- Bi2Ge2Se5 (space group No. 164), Bi vacancy: r²SCAN+rVV10 with HSE06 band edges (remark: By its imaginary polar vibration the perfect crystal would distort at 0 K, and these numbers are for the undistorted form) (0/−1) level relative to the valence band maximum 0.00 eV, (0/−1) level's depth below the conduction band minimum 0.79 eV, (−1/−2) level relative to the valence band maximum 0.00 eV, (−1/−2) level's depth below the conduction band minimum 0.78 eV, (−2/−3) level relative to the valence band maximum 0.01 eV, (−2/−3) level's depth below the conduction band minimum 0.78 eV
- SrBeF4 (space group P21/c), (11-1) surface, ending in F (out of 3 F) over 2 F (out of 3 F) and Sr, from the bulk band edges: r²SCAN VBM depth below vacuum 9.4 eV